Computed values

Crystal, Case, Theory, Remark, Result
amorphous Ga-Zn oxide (Ga:Zn = 5:1), "O atom (bonded to 1 Ga and 2 Zn; 3.19 Å from the defect) at interstitial H (charge +1; as a hydroxyl; nearest metals Ga at 2.3 Å, Ga at 2.4 Å, Ga at 2.7 Å, Ga at 2.9 Å and Ga at 3.0 Å)", HSE06 on r2SCAN geometries, such values missed their lab check; a learned potential made the glass, electric quadrupole coupling constant C_Q of the O-17 nucleus 5.18 MHz
a-In–Ga–Zn–O with cation ratio In:Ga:Zn = 2:1:3, "O atom (bonded to 2 In and 2 Zn; 3.98 Å from the defect) at an O vacancy (charge +2; the missing O was bonded to 2 In and 2 Zn; nearest metals Zn at 1.8 Å, In at 2.6 Å, Zn at 2.6 Å, In at 2.7 Å and In at 3.4 Å)", r2SCAN, such values missed their lab check; a learned potential made the glass; includes a lasting rearrangement of the glass, electric quadrupole coupling constant C_Q of the O-17 nucleus -2.30 MHz; EFG asymmetry parameter η 0.70
amorphous In-Ga-Zn oxide (In:Ga:Zn = 1:4:1), "O atom (bonded to 2 In and 2 Ga at 1.90 to 2.44 Å), defect-free, quenched sample 7", HSE06 on r2SCAN geometries, such values missed their lab check; a learned potential made the glass, electric quadrupole coupling constant C_Q of the O-17 nucleus 3.69 MHz
amorphous In-Zn oxide (In:Zn = 1:5), "O atom (bonded to 4 Zn; 3.62 Å from the defect) at interstitial H (charge -1; as H on metal; nearest metals Zn at 1.7 Å, In at 1.9 Å, In at 2.8 Å, Zn at 2.8 Å and Zn at 2.9 Å)", LAK on r2SCAN geometries, "such values missed their lab check; a learned potential made the glass; usually not the lowest form at this charge; the sign means little, as η is near 1", electric quadrupole coupling constant C_Q of the O-17 nucleus -0.63 MHz
amorphous InGaO_x (In/Ga = 2/1), "O atom (bonded to 2 In and 1 Ga at 1.88 to 2.12 Å), quenched structure 4, no defects", r2SCAN, such values missed their lab check; a learned potential made the glass, electric quadrupole coupling constant C_Q of the O-17 nucleus 3.60 MHz; EFG asymmetry parameter η 0.41
Ga2O3 in the amorphous state, "O atom (of a hydroxyl; neighbours Ga at 1.87 Å (which has 4 O), Ga at 1.98 Å (5 O); H at 0.983 Å; 0.98 Å from the defect) at interstitial H (charge +1; as a hydroxyl; nearest metals Ga at 2.4 Å, Ga at 2.5 Å, Ga at 2.8 Å, Ga at 3.0 Å and Ga at 3.1 Å)", LAK on r2SCAN geometries, such values missed their lab check; a learned potential made the glass; includes a lasting rearrangement of the glass, electric quadrupole coupling constant C_Q of the O-17 nucleus 6.32 MHz; EFG asymmetry parameter η 0.84
amorphous In-Ga oxide (In:Ga = 1:2), "O atom (bonded to 3 In; 3.24 Å from the defect) at an O vacancy (charge +2; the missing O was bonded to 1 In and 2 Ga; nearest metals Ga at 2.4 Å, In at 2.5 Å, Ga at 2.5 Å, In at 3.1 Å and Ga at 3.6 Å)", HSE06 on r2SCAN geometries, such values missed their lab check; a learned potential made the glass; includes a lasting rearrangement of the glass, electric quadrupole coupling constant C_Q of the O-17 nucleus 3.50 MHz
amorphous InGaO_x (In/Ga = 1/5), "O atom (bonded to 4 Ga; 3.53 Å from the defect) at interstitial H (charge +1; as a hydroxyl; nearest metals Ga at 2.3 Å, Ga at 2.6 Å, Ga at 2.8 Å, Ga at 2.8 Å and Ga at 2.8 Å)", HSE06 on r2SCAN geometries, such values missed their lab check; a learned potential made the glass, electric quadrupole coupling constant C_Q of the O-17 nucleus -4.72 MHz
amorphous InZnO_x (In/Zn = 2/1), "O atom (bonded to 2 In and 2 Zn at 1.96 to 2.23 Å), quenched structure 4, no defects", HSE06 on r2SCAN geometries, such values missed their lab check; a learned potential made the glass, electric quadrupole coupling constant C_Q of the O-17 nucleus 1.96 MHz
amorphous GaZnO_x (Ga/Zn = 2/1), "O atom (bonded to 1 Ga and 2 Zn; 3.69 Å from the defect) at an O vacancy holding one H (charge +1; as H on metal; the missing O was bonded to 2 Ga and 1 Zn; nearest metals Ga at 1.6 Å, Zn at 1.9 Å, Ga at 2.1 Å, Zn at 3.4 Å and Zn at 3.7 Å)", r2SCAN, such values missed their lab check; a learned potential made the glass, electric quadrupole coupling constant C_Q of the O-17 nucleus 6.62 MHz; EFG asymmetry parameter η 0.58
a-In–Ga–Zn–O with cation ratio In:Ga:Zn = 3:2:1, "O atom (bonded to 4 In; 3.76 Å from the defect) at an O vacancy with two H 2.1 and 4.1 Å away (charge +2; as one H on metal and a hydroxyl; the missing O was bonded to 1 In and 2 Ga; the metals nearest to the vacant site are Ga at 2.4 Å, In at 2.5 Å, Ga at 2.6 Å, In at 3.2 Å and In at 3.3 Å)", HSE06 on r2SCAN geometries, such values missed their lab check; a learned potential made the glass, electric quadrupole coupling constant C_Q of the O-17 nucleus 3.58 MHz